Simulation summary

1. Eu4H9 (I4/mmm): r2SCAN K_0 49 GPa
2. spinel cadmium indium oxide: r2SCAN K_0 147 GPa